DFT results

Crystal	Space group	Case	Theory	Remark	Result
H_i in a-InGaZnO4 (quench rate 3 K/ps)	-	mean over 3 sites with 1 In + 2 Zn around the site, Fermi level at the conduction band minimum, against ½H2	hybrid DFT (HSE06)	a learned potential made the glass; not checked against measurements	DFE in charge state -1 (hydride only in charge state -1) 1.35 eV
amorphous In-Zn-O with In:Zn = 1:2	-	O atom (bonded to 1 In and 3 Zn; 3.37 Å from the defect) at an O vacancy (charge 0; the missing O was bonded to 2 In and 2 Zn; nearest metals In at 2.0 Å, Zn at 2.0 Å, Zn at 2.1 Å, In at 2.4 Å and Zn at 3.4 Å)	DFT (r2SCAN)	not checked against measurements; a learned potential made the glass; it may ionize in a larger cell; with the core hole its sign may differ	O 1s binding energy shift without final-state effects, relative to the O average in the defect-free film -0.34 eV; O 1s binding energy shift without final-state effects, relative to the same atom in the absence of the defect -0.05 eV
gaseous Ir(acac)2	-	name: bis(acetylacetonato)iridium	binary-encounter-Bethe (BEB) theory on Hartree-Fock orbitals with an ωB97M-V threshold	not checked against measurements; Hartree-Fock's electronic state may differ from DFT's	total electron impact ionisation cross-section at 8 eV 0.214 Å²; total electron impact ionisation cross-section at 10 eV 0.957 Å²; total electron impact ionisation cross-section at 12 eV 2.34 Å²; total electron impact ionisation cross-section at 15 eV 4.81 Å²; total electron impact ionisation cross-section at 20 eV 11.2 Å²; total electron impact ionisation cross-section at 30 eV 21.7 Å²
gaseous AlF(NH2)2⁻	-	doublet, anion of: diamidofluoroaluminium	ωB97X-D3(BJ)	the ion is at best metastable	stockholder (Hirshfeld) charge on Al 0.07 e; stockholder (Hirshfeld) charge on F -0.38 e; Hirshfeld charge per amido ligand -0.34 e; Hirshfeld spin population ρ_spin(Al) 0.77; Hirshfeld spin population ρ_spin(F) 0.04; spin population on each amido ligand from Hirshfeld analysis 0.09
gas-phase dissociation MoO2Cl2(py)⁺ (rearranged) → MoO2Cl(py)⁺ + Cl	-	py: pyridine	ωB97M-V//ωB97X-D3(BJ)	not checked against measurements	dissociation energy D_0 1.02 eV
beta-silicon nitride	-	Hf_{Si} defect, charge -1, spin 1/2, about Cs symmetry, nucleus: N with 2 Si at 1.65 to 1.68 Å and 1 Hf at 2.00 Å, 2.0 Å from the atom with the most spin, mean of 2 alike	PBEsol on HSE06 geometries	-	¹⁴N Fermi contact hyperfine constant 6.09 MHz; b(¹⁴N) in A∥ = a + 2b 1.10 MHz; ¹⁴N NQCC 1.27 MHz; atomic spin population (Voronoi partitioning) 0.044 electrons
4H-SiC	P63mc	F on C's site, on the quasi-cubic site of C, net spin 0 μB at charge +3 and 1 μB at charge +2, in a metastable form at charge +3	HISS	one charge is never the lowest (negative U); such values missed their lab check	free-to-bound emission linewidth at 0 K (electron capture in charge state +3) 0.27 eV; PL band width W(0 K) for hole capture by the +2 state 0.42 eV
adsorbate-free CoSi2 (111) facet ending in a Si–Co–Si sandwich	-	etch step HF(g) → F (on 1 Si) + H (on 1 Co and 1 Si) (HF breaking its H-F bond), lateral cell area of 1.10 nm²	transition-state theory on r2SCAN+rVV10	not checked against measurements	log10 of the rate per empty site in s⁻¹ for gas-phase reactant at 1 Torr crossing the barrier at 25 °C 4.3; log10 of the rate per empty site in s⁻¹ for gas-phase reactant at 1 Torr crossing the barrier at 250 °C 3.7; log10 of the rate per empty site in s⁻¹ for gas-phase reactant at 1 Torr crossing the barrier at 600 °C 3.6; base-10 logarithm of the forward rate constant in s⁻¹ at 25 °C, with the adsorbed state as the initial state 9.4; base-10 logarithm of the forward rate constant in s⁻¹ at 250 °C, with the adsorbed state as the initial state 10.3
clean TiN(100) surface	-	reaction [C4H9O3P]H* + RuCp2 → [C4H9O3P]Ru(C5H5)* + CpH (RuCp2 = bis(cyclopentadienyl)ruthenium) at a full inhibitor layer of butylphosphonic acid (bound by BuPO3H2 → PC4H10O3* + ½ H2; 5.6 per nm²), less one molecule per cell,, 1.78 nm² supercell, gas pressure 10 Pa	transition-state theory on rev-vdW-DF2//r2SCAN+rVV10	not checked against measurements; with estimated vibrations	Arrhenius activation energy referenced to the adsorbed state at 250 °C 2.77 eV; lg(k/s⁻¹) for the reaction starting from the adsorbed state, 250 °C -13.9; log10 of the probability of reaction per gas-surface collision at 250 °C -27.3
pseudomorphic Pd on Ag(100)	-	-	r2SCAN+rVV10	this method missed its lab check on wetting	adsorption energy per atom of the first monolayer, free-atom reference (positive = exothermic) 4.15 eV; subsurface burial energy of the first monolayer, per atom (negative if burial is favored) -0.46 eV
amorphous In-Ga-O with In:Ga = 3:1	-	In atom (bonded to 6 O; 2.36 Å from the defect) at an O vacancy (charge +2; the missing O was bonded to 4 In and 1 Ga; nearest metals Ga at 2.2 Å, In at 2.2 Å, In at 2.4 Å, In at 2.5 Å and In at 2.6 Å)	LAK on r2SCAN geometries	such values missed their lab check, which had only other elements; a learned potential made the glass; includes a lasting rearrangement of the glass	C_Q(¹¹⁵In) 110 MHz
amorphous In-Zn oxide (In:Zn = 5:1)	-	O atom (bonded to 3 In and 1 Zn; 3.83 Å from the defect) at an O vacancy holding two H (charge +2; as one H on metal and a hydroxyl; the missing O was bonded to 4 In and 1 Zn; nearest metals Zn at 2.0 Å, In at 2.3 Å, In at 2.6 Å, In at 2.7 Å and In at 2.8 Å)	DFT (r2SCAN)	such values missed their lab check; a learned potential made the glass	electric quadrupole coupling constant C_Q of the O-17 nucleus 1.54 MHz; electric field gradient asymmetry parameter 0.79